Computed values

diamond cubic Si [Fd-3m], In on Si's site next to Pt on Si's site, in its lowest form at each charge; HSE06; change in formation energy at a hydrostatic volume change of -1.5% (charge 0): 95 meV; change in formation energy at a hydrostatic volume change of +1.5% (charge 0): -94 meV; change in formation energy at -2% biaxial strain in the (001) plane in the most favourable orientation (charge 0): 46 meV; change in formation energy at +2% biaxial strain in the (001) plane in the most favourable orientation (charge 0): -254 meV; change in formation energy at -1% strain under uniaxial stress along [110] in the most favourable orientation (charge 0): -3 meV; change in formation energy at +1% strain under uniaxial stress along [110] in the most favourable orientation (charge 0): -112 meV
wurtzite AlN [#186], sulfur-for-nitrogen substitution neighboring a missing aluminum atom (S(N)–v(Al)), in its lowest form at each charge; HSE06 (remark: not checked against measurements); change in formation energy at a hydrostatic volume change of -1.5% (charge 0): 208 meV; change in formation energy at a hydrostatic volume change of +1.5% (charge 0): -218 meV; change in formation energy at -2% biaxial strain in the (001) plane (charge 0): 233 meV; change in formation energy at +2% biaxial strain in the (001) plane (charge 0): -384 meV; change in formation energy at -1% strain under uniaxial stress along [100] in the most favourable orientation (charge 0): 35 meV; change in formation energy at +1% strain under uniaxial stress along [100] in the most favourable orientation (charge 0): -86 meV